Q: What does r2SCAN+rVV10 give for the reaction P=O + HCl → P(Cl)-OH of one molecule with one P=O bond in Si32P4O74 supercell representing PSG with Si/P = 8 (at one 1.45 Å bond picked for a low transition state and for a low product, with the attacked P bonded to 4 O, and the double bond's O to 1 P, with the molecule beside it, before it reacts) (remark: the glass is a bond-switching model)?
A: The distance between the attacked P and the O of the double bond is 1.47 angstrom, the interatomic distance from the attacked P center to the Cl of the reacting molecule is 3.03 angstrom, the distance of the transferred hydrogen atom from the molecule's chlorine atom is 1.36 angstrom and the double-bond O···transferred H distance is 1.51 angstrom.